First-principles data

Mn3FeCoGe3 [P6322] by PBEsol+DMFT -> largest lasting magnetic moment of any d shell in the paramagnetic regime 2.700 μB, largest unscreened (instantaneous) d-shell local moment 3.084 μB
Ge2Sc2Se5 [Cm], neutral Se vacancy (VSe) (site 1 of 5), simulation box of 36 atoms by HSE06 -> calculated energy gap between occupied and unoccupied states 0.606 eV
GeSc2Se [P4/mmm] by SevenNet-0 (machine-learned potential) -> bulk modulus B 79 GPa
Ta2Co3Au2 [R-3m], (0001) surface, 6.6 Å film by BEEF-vdW -> density of states N(E) averaged over approximately E_F ± 0.2 eV 0.793 states/eV per atom, near-E_F spin polarization -24.61 %, max. atomic spin moment m_s 1.491 μB
PtV3Zr2 [P63/mmc], neutral Pt-on-Zr antisite defect (Pt_Zr), simulation box of 36 atoms by BEEF-vdW -> density of states N(E) averaged over approximately E_F ± 0.4 eV 1.094 states/eV per atom
CoPt2Zr, (100)-oriented film, ~8 Å slab cut parallel to the {110} planes of the tetragonal parent structure by HSE06 -> density of states N(E) averaged over approximately E_F ± 0.2 eV 0.387 states/eV per atom, near-E_F spin polarization -35.63 %, max. atomic spin moment m_s 2.087 μB
ordered CdS0.4Se0.6 (100) surface [C2], 18.9 Å slab by HSE06 -> calculated minimum vertical band gap 1.562 eV
PdSn3Sr [I4mm], neutral Sn vacancy (VSn) (9-fold site), 25-atom supercell, referenced to the pure elements by PET-OMAD-S (machine-learned potential) -> formation energy E_f 1.36 eV
La3NiPd2Sn3 (10-10) surface [P-62m], 6.6 Å slab by HSE06 -> electron work function 2.61 eV
NaPoSe2 [I41/amd] by r2SCAN -> lattice parameter a 6.027 Å, c 11.91 Å
NaO6Pb2Sc [R3] by PBEsol -> calculated largest E_g near the Fermi energy 1.015 eV, calculated energy gap between occupied and unoccupied states 1.015 eV
MoNb2TaW2 [Cmmm] by PET-OMat-S (machine-learned potential) -> bulk modulus B 226 GPa
La2Pt3InGa4 [P-4m2], neutral Ga-on-La antisite, 30-atom cell by r2SCAN -> average outward breathing displacement of the defect's nearest neighbours 0.002 Å, max. displacement of host atoms 0.093 Å
AgCu4Zn8 [C2/m], In substituting for Zn (12-fold site), 1 in 16 by r2SCAN -> lattice parameter a 9.944 Å, b lattice parameter 8.543 Å, c 4.978 Å, avg. dopant–NN distance (12 neighbors) 2.829 Å, change in average atomic volume 2.757 %
BeSe2Zn, (010)-oriented film, t_film ≈ 8 Å, surface ∥ parent {110}_cubic by HSE06 -> CBM depth below vacuum 2.72 eV
Br5Cs2In [P4/mmm] by PET-MAD-S 1.6 (machine-learned potential) -> Voigt–Reuss–Hill shear modulus 5.43 GPa, Young's modulus (Voigt–Reuss–Hill average) 14.10 GPa, second-order elastic constant C11 22.00 GPa, second-order elastic constant C12 1.98 GPa, second-order elastic constant C13 5.70 GPa, second-order elastic constant C33 40.82 GPa
CoK5O2Po [P4/mmm] by HSE06 (remark: doubtful) -> calculated largest E_g near the Fermi energy 1.972 eV
Mo2Nb3W (010) surface [Cm], 9.6 Å slab by HISS (remark: doubtful: it includes the strain energy of another functional's geometry) -> surface energy γ 3.55 J/m^2
MgPbS2 [R-3m] by HSE06 -> calculated minimum vertical band gap 2.017 eV
As4Ga4InSb (100) surface [Imm2], 4.1 Å slab by HSE06 -> average nearest-neighbor distance 2.451 Å, geometric slab thickness excluding atomic radii 3.580 Å, shortest nearest-neighbor distance 2.394 Å
LiRb2S4V [Fddd], Sn at the vanadium position (Sn_V), 1 out of 4 by HLE17 -> total magnetic moment per cell 1 μB, max. atomic spin moment m_s 0.164 μB
HfNi5Sc4 (110) surface [P4/mmm], 8.8 Å slab by HSE06 -> density of states N(E) averaged over approximately E_F ± 0.2 eV 0.505 states/eV per atom
C4TaW2Zr (001) surface [P21/m], 9.0 Å slab by PBEsol -> surface energy γ 1.57 J/m^2
Al2Fe3 (100) surface [Fdd2], 6.4 Å slab by HSE06 (remark: doubtful: the cells may differ in a second way, such as a distortion that only some of them made, so their differences needn't come from the stated change) -> electron work function 4.51 eV